Computed values

Task: estimate the Stillinger-Weber (force field) result for 15R-ZnS.
Answer: energy per atom referenced to the P63mc structure 0.00 meV atom⁻¹

Q: What does DFT (LDA) give for SiC in P3m1?
A: The energy per atom referenced to the P63mc structure is 1.01 meV atom⁻¹.